Task: estimate the r²SCAN+rVV10 result for HfSSe in C2/m (+2.25% shear strain between [010] and [001]).
Answer: energy relative to the unstrained structure 2.119 meV per atom and shear stress 1.261 GPa

Q: What does rSCAN give for TaMoW<sub>2</sub> in Pmmm (with the lattice vectors of TaNbW<sub>2</sub>)?
A: The theoretical VBM–CBM gap is 0.00 eV.

Q: What does DFT-PBE give for Ti2Mo2CN3 in Imm2 (+6.75% shear strain between [001] and [100])?
A: The near-Fermi-level density of states (DOS, window half-width ≈ 0.2 eV) is 0.382 states/eV per atom, the energy relative to the unstrained structure is 24.66 meV per atom and the shear stress is 11.65 GPa.

Q: What does TPSS give for V2STe2 in P-6m2 (spins alternating (0001) planes)?
A: The theoretical VBM–CBM gap is 0.00 eV.